Calculated properties

Within SevenNet-l3i5 (machine-learned potential), trigonal Hg₂Cd₄Se₅Te (#156) is found to have a C44 of 10.78 GPa, a polycrystalline Poisson's ratio ν (Hill average) of 0.367, a polycrystalline longitudinal sound velocity of 3.073 km s⁻¹, a polycrystalline shear wave velocity of 1.409 km s⁻¹ and a Debye temperature from elastic constants of 150.0 K.